[PBEsol on HSE06 geometries] bixbyite indium sesquioxide, point defect N_O, charge +2, spin 1/2, about C1 symmetry, nucleus: In with 5 O at 2.09 to 2.21 Å and 1 N at 2.32 Å, 2.32 Å from the atom with the most spin (remark: the isotropic part lacks core polarization): A_iso(¹¹⁵In) = -109 MHz, ¹¹⁵In anisotropic HF coupling A_aniso (A∥ = A_iso + 2A_aniso) = 11.8 MHz
[HSE06 on r²SCAN+rVV10 geometries] tetragonal (P42/nmc) Hf0.5Zr0.5O2 with Ti on 12.5% of the cation sites, clamped to the polar phase's (111) plane at 0% biaxial strain, in its own lowest orientation, one quasi-random Hf14Zr14Ti4O64 cell (remark: not checked against measurements; the tetragonal cell is distorted, and is tetragonal only on average): shift of the highest occupied level from its position in the polar Pca2_1 film, using anion alignment = -0.12 eV, conduction band edge relative to that of the polar Pca21 film, with levels aligned at the anions = 0.15 eV
[HSE06 on r²SCAN geometries] amorphous In-Ga-Zn-O (In:Ga:Zn = 2:1:2), O atom (neighbours In at 2.12 Å (which has 5 O), In at 2.13 Å (5 O), In at 2.27 Å (4 O); 4.45 Å from the defect) at an O vacancy holding one H (charge 0; as H on metal; the missing O was bonded to 1 In and 3 Zn; nearest metals Zn at 1.8 Å, Zn at 2.3 Å, Zn at 2.3 Å, In at 3.1 Å and Zn at 3.6 Å) (remark: a learned potential made the glass; this form is never the stable one in HSE06): l = 0 component of the spin population in the atom's PAW augmentation sphere = 0.008 electrons, p-orbital spin population in the atom's PAW sphere = 0.067 electrons
[HISS] anatase TiO2 (I41/amd), Ni on Ti's site, net spin 1 μB at charge -1 and 2 μB at charge -2 (remark: a lower electronic state was found; such barriers missed their lab check, and real ones can be far lower): electron capture barrier Eb (classical, CCD, initial charge state q = -1) = 0.35 eV, non-radiative electron-capture barrier by Marcus theory, starting from charge state -1 = 0.28 eV
[HSE06 (relaxed in HSE06)] single Cl-for-O substitution in an amorphous oxide with cation composition In:Ga:Zn = 1:1:2, O site with nearest neighbors before doping at 1.94 and 2.00 Å (Zn), 2.12 Å (In) and 2.14 Å (Ga), EC − EF = 0, energies referred to ½Cl2 and ½O2 (remark: a learned potential made the glass; not checked against measurements; one site in one model; includes a lasting rearrangement of the glass): E^f (q = +1) = 1.51 eV
[r²SCAN+rVV10] free-standing ZrO2 slab (parent phase: monoclinic P21/c, orientation: (-111), cation layers: 6), 2 × 1 lateral supercell, no passivation, Y_Zr ×2 and V_O ×1 per 89 Å² cell, dopants in the outermost cation plane (remark: this method missed its lab check): segregation energy relative to the middle of the film (negative = favorable) = -1.127 eV per Y
[optB88-vdW//rev-vdW-DF2] reaction 7 Al(C2H5)3(g) + [NiCl2]2(g) → Ni2Al3(s) + 4 Al(C2H5)2Cl(g) + 13 C2H4(g) + 13/2 H2(g) (remark: this method missed its lab check, putting depositions too far uphill): reaction energy (electronic) = 1.99 eV, free energy change of the reaction at 200 °C, 1 bar of each gas = -8.88 eV, free energy change of the reaction at 300 °C, 1 bar of each gas = -10.77 eV, free energy change of the reaction at 400 °C, 1 bar of each gas = -12.65 eV
[r²SCAN ΔSCF on r²SCAN+rVV10 geometries] clean Ru(0001), C atom (bonded to 3 H and C, and to Ru of the surface) of intact adsorbed W(NtBu)2(NMe2)2, surface concentration Γ = 0.63 nm⁻² (remark: its lab check passed, but had no case like this; partly dissociated, with a bond stretched by over 18%; at best metastable, as a reacted form is lower): C 1s binding energy (referenced to the Fermi level, calibrated to one measured line) = 284.35 eV
[DD-PBE0] one F atom replacing one O atom in amorphous Ga-Zn oxide (Ga:Zn atomic ratio 1:1), mean over sites, EF = Ec, versus ½F2 and ½O2 (remark: a learned potential made the glass; not checked against measurements; some of its traps are shallow in r2SCAN, and may ionise in a larger cell): E^f (q = -1) = -0.11 eV
[r²SCAN+rVV10] HCl-adsorbed a-InGaZnO4 (7.7 HCl/nm², initially bare surface), surface unit cell of 1.16 nm² (remark: a rebuilt layer, which a real surface needn't reach; one patch of a glass that a learned potential made): q_Cl from Bader charge analysis, averaged over added Cl with 2 Zn in the first coordination shell = -0.61 e, average Cl-Zn distance for added Cl with 2 bonded Zn neighbors = 2.362 Å
[harmonic transition-state theory on r²SCAN+rVV10//rev-vdW-DF2] reaction NH2* + O* -> NH* + OH* on silicon-terminated ZrSi2(021) (axis order c < a < b) (remark: the same calculation in rev-vdW-DF2 missed its lab check on barriers): log10(kf/s⁻¹) at 200 °C, per site at unit coverages = 3.9, log10(kf/s⁻¹) at 300 °C, per site at unit coverages = 5.4, log10(kf/s⁻¹) at 400 °C, per site at unit coverages = 6.5, log10 of the reverse rate coefficient in s⁻¹ per surface site at 300 °C, for unit coverages of the reacting species = 9.6
[r2SCAN meta-GGA] zirconium diboride (P6/mmm), brittle cleavage parallel to the (10-10) crystallographic plane, AlB2 structure, interlayer spacing of 0.91 Å at the cleavage plane before separation, one face B-terminated and the other Zr-terminated (remark: r2SCAN probably overstates the clean faces' magnetism): traction at a rigid opening displacement of 0.15 Å = 29.1 GPa, traction at a rigid opening displacement of 0.3 Å = 45.2 GPa, traction at a rigid opening displacement of 0.45 Å = 52.5 GPa, traction at a rigid opening displacement of 0.6 Å = 54.0 GPa, traction at a rigid opening displacement of 0.8 Å = 50.7 GPa, traction at a rigid opening displacement of 1.05 Å = 42.2 GPa
[GGA-PBEsol] amorphous Al2O3 with 7.2 OH/nm², band of the Al-O stretch of O bonded to two Al and Hf (one mode per cell) at the reacting site after the step O-H* + HfCl4 → O-HfCl3* + HCl, 1.1 nm² supercell (remark: not checked against measurements; one small patch, and a learned potential made the glass; other bonds also changed, which the equation doesn't show; the product may have lower forms): infrared intensity per cell for polarization perpendicular to the surface = 110 km/mol
[HSE06-D3(BJ)//r²SCAN+rVV10] amorphous Si3N4 with 4.3 F and 4.3 NH per nm², etch step (*N)SiF3 + Cl(g) → *N• + SiClF3(g) (Cl• breaking the last Si-N back bond, from the Si side; once the site has reacted with 2 HF), initial Si site coordination: 3 F at 1.57/1.58/1.58 Å + 1 N at 1.67 Å, A_cell = 1.16 nm² (remark: not checked against measurements; one patch of a glass that a learned potential made; one site of one small amorphous model; the surface is metastable, as it has a lower form; without the halogen atom's spin-orbit coupling): energy of adsorption before the reaction step (negative if bound) = -1.08 eV
[HSE06 on r²SCAN geometries] C-doped GaAlAs2 (P-4m2, 1.4×10²¹ cm⁻³, 12.5% of Al sites substituted), periodically doped ordered alloy, neutral impurities, r2SCAN cell parameters from before doping, excluding SOC (remark: not checked against measurements; one dopant per cell can't show mixed charge states): number of delocalized host-band carriers per dopant atom = 0.00
[binary-encounter-Bethe (BEB) theory on Hartree-Fock orbitals with an ωB97M-V threshold] gaseous SeH(OMe), name: hydrido(methoxo)selenium (remark: this method missed its lab check): peak electron-impact TICS = 8.53 Å²
[PBEsol with a finer k-mesh on r²SCAN+rVV10 geometries] short-circuited Mo(110)/wurtzite Al0.67Sc0.33N(0001)/Mo(110) capacitor, 8 cation planes thick, ordered alloy with zigzag chains of the rarer cation, bcc Mo strained to fit the film, abrupt single-domain model, with Al in place of the metal of the electrode's first plane at its top interface, at the top electrode (remark: the same calculation in r2SCAN+rVV10 missed its lab check; an electrode reconstructed; includes any change in the interface's bonding): ferroelectric modulation of the electron barrier height (polarisation away from minus towards the electrode) = -0.58 eV
[RPBE] Ag3Sn (Pmmn), D0a with b < c < a, relaxed shear, slip plane (010), shear direction [001]: τ_true at shear strain γ = 12.2% = 1.64 GPa, τ_true at shear strain γ = 14% = 1.46 GPa
[r²SCAN molecular dynamics] fluorine-terminated silicon (100) in the 2×1 reconstruction (one F at each end of every dimer), one impact of a neutral 50 eV Ar atom, impact at θi = 55°, aimed 1.84 Å off F lying 1.5 Å above the top and 1.23 Å off F lying 1.5 Å above the top, slab held at 0 K, depths counted downward from the highest host atom, negative above it (remark: one trajectory, not a mean): distance from the projectile to the nearest atom at 0.8 fs = 3.27 Å, distance from the projectile to the nearest atom at 5 fs = 2.97 Å, distance from the projectile to the nearest atom at 9.2 fs = 2.74 Å, distance from the projectile to the nearest atom at 13.4 fs = 2.31 Å, distance from the projectile to the nearest atom at 17.6 fs = 2.01 Å, distance from the projectile to the nearest atom at 21.9 fs = 1.97 Å
[G₀W₀@r²SCAN + r²SCAN relaxation energies] MgZn3Se4 (P-43m), point defect Pd_i, atomically ordered alloy (remark: a lower state may be missing; less sure for a partly filled d or f shell; the host's gap may be too narrow; not converged with the cell's size; not checked against measurements): ε(0/+1) − Ev = 1.02 eV
[r2SCAN meta-GGA] 3C-silicon carbide, point defect Cu_Si, q = -1, 2 unpaired spins (remark: rough, as its electronic state depends on the k-points; sensitive to a small gap between the defect's levels): minimum principal value of the onsite force-constant tensor Φii of the copper atom = 8.7 eV/Å², middle eigenvalue of the on-site force-constant matrix of Cu = 8.7 eV/Å², on-site force constant of Cu along the stiffest direction = 12.7 eV/Å²
[r²SCAN on HSE06 geometries] hafnium dioxide (Pca21), Ti_Hf-V_O associate, charge -1, spin 1/2, on the O site with 4 Hf at a mean 2.18 Å, about C1 symmetry, nucleus: O with 2 Hf at 2.00 to 2.07 Å and 1 Ti at 2.13 Å, 2.13 Å from the atom with the most spin (remark: the electron may be partly the host's own): ¹⁷O quadrupolar coupling constant CQ = 1.72 MHz, Voronoi atomic spin population ρ = 0.028 electrons
[DD-r²SCAN] zinc-blende GaAs (F-43m), vanadium (V, which isn't a vacancy) on Ga's site, in its lowest form at each charge: relaxation volume of the defect with charge 0 = 2.3 Å3, strain derivative of the formation energy in charge state 0 under tensile biaxial strain in the (001) plane = -12 meV/%, strain derivative of the defect formation energy under uniaxial tension along [110], charge state 0 = -6 meV/%
[rev-vdW-DF2] reaction Al(CH3CH(CH2)CH3)2(iPr-amd)* → Al(CH3CH(CH2)CH3)(iPr-amd)* + CH3CH(CH2)CH3* on Al/Cu-terminated η2-CuAl(001) (axes b < c < a), iPr-amd: N,N'-diisopropylacetamidinate: r(Al···C) of the scissile bond in the transition structure = 2.25 Å, ν_imag of the transition state (magnitude, slab frozen) = 81 1/cm, net Bader charge of the adsorbate at the transition state = -0.53 e, zero-point energy contribution to the forward activation barrier = 0.00 eV